compound & space group & case & theory & remark & result \\
\hline
YInV2O8 & I-4m2 & (100) surface, 10.5 Å film & hybrid DFT (HSE06) & - & mean distance to the nearest neighbour 1.777 Å; distance between the film's outermost nuclei 9.321 Å; shortest distance between two atoms 1.627 Å \\
Mg$_{3}$ZrPt$_{2}$ & Pmc2$_{1}$ & neutral Mg vacancy (next to 6 Mg, 4 Pt and 2 Zr), cell size N$_{atoms}$ = 24 & hybrid DFT (HSE06) & - & density of states within about 0.4 eV of the Fermi level 0.435 states/eV per atom \\
Mg$_{3}$RhPd$_{2}$Ga$_{3}$ & P-62m & Mg-site In, site fraction 1/9 & DFT (r2SCAN) & - & density of states within about 0.4 eV of the Fermi level 0.379 states/eV per atom \\
(10-10) Ag$_{3}$Cu surface & P6$_{3}$/mmc & 9.7-Å-thick slab & DFT (r2SCAN) & - & density of states within about 0.2 eV of the Fermi level 0.249 states/eV per atom \\
Zr$_{2}$PdGe$_{2}$ & C2/m & neutral Ge vacancy (next to 1 Ge, 3 Pd and 5 Zr), 30-atom supercell, referenced to the pure elements & DFT (PBEsol) & - & formation energy 2.01 eV \\
WReSe$_{4}$ & Pmmn & freestanding sheet, 3 layers thick & mTASK & - & density of states within about 0.2 eV of the Fermi level 0.404 states/eV per atom \\
Hf$_{2}$S (dihafnium sulfide) & P-3m1 & (11-20)-oriented surface, 10.3-Å-thick slab & hybrid DFT (HSE06) & - & work function 3.18 eV \\
MgZrSb2 & P-3m1 & (10-10) surface, 3.5 Å film & r2SCAN+SOC & doubtful: it includes the strain energy of another functional's geometry & surface energy 0.93 J/m2 \\
Cr3Si-type trimolybdenum silicide & - & Mo-site Sr, site fraction 1/24 & DFT (r2SCAN) & - & substitution energy 5.17 eV \\
CaLa$_{2}$Ir & - & (11-20) surface slab, roughly 8 angstroms thick, using the ordered phase's crystallographic axes, outermost calcium atoms replaced by barium & HISS & - & work function 2.64 eV \\
ScSbSe$_{3}$ & - & Sb-site Pb in a sheet, site fraction 1/4 & SOGGA & doubtful & work function 5.64 eV \\
Au$_{7}$Ag$_{6}$ & R-3m & - & hybrid DFT (HSE06) & - & computed band gap 0.00 eV \\
CaMgSn & P4/nmm & As substituting for Sn, 1 in 8 & DFT (PBEsol) & - & density of states within about 0.4 eV of the Fermi level 0.362 states/eV per atom \\
CaMgLa$_{4}$Se$_{3}$S$_{3}$ & P2/m & - & PET-OMat-S (machine-learned potential) & - & formation energy -1.89 eV/atom \\
Ti6GaSi & P-6m2 & neutral Ti vacancy (site 1 of 2), 24-atom cell, from the pure elements & r2SCAN-L & doubtful: it includes the strain energy of another functional's geometry & formation energy 1.67 eV \\
SrCa2Al & P4/mmm & (110) surface, 8.0 Å film & hybrid DFT (HSE06) & - & computed band gap 0.00 eV \\
Nb$_{2}$CN & P3m1 & - & DFT-LDA & - & density of states within about 0.4 eV of the Fermi level 0.361 states/eV per atom \\
Ta$_{5}$Mo$_{4}$Ni & P4/mmm & - & BEEF-vdW & doubtful: it includes the strain energy of another functional's geometry & formation energy -0.16 eV/atom \\
Hf$_{2}$Ga$_{2}$Al & Fdd2 & neutral N interstitial defect, 30-atom supercell, referenced to the pure elements & DFT (PBEsol) & - & formation energy -0.76 eV \\
(010) CdSiN$_{2}$ surface & Pna2$_{1}$ & 6.7-Å-thick slab & hybrid DFT (HSE06) & - & computed smallest direct gap 2.963 eV \\
CaSn$_{2}$O$_{3}$ & Pnma & freestanding sheet, 1 layer thick & r2SCAN+D3(BJ) & - & cleavage energy 0.39 J/m2 \\
ordered Ga$_{0.625}$Al$_{0.375}$P$_{0.25}$As$_{0.75}$ & Pm & - & optPBE-vdW & - & computed widest gap near the Fermi level 1.049 eV; computed gap between filled and empty levels 1.049 eV \\
Ni3N & P6322 & Cu substituting for Ni, 1 in 18 & r2SCAN+rVV10 & doubtful: it includes the strain energy of another functional's geometry & substitution energy 0.40 eV \\
(100) YWN$_{3}$ surface & Ama2 & 5.6-Å-thick slab & TM & - & ionization energy 4.26 eV \\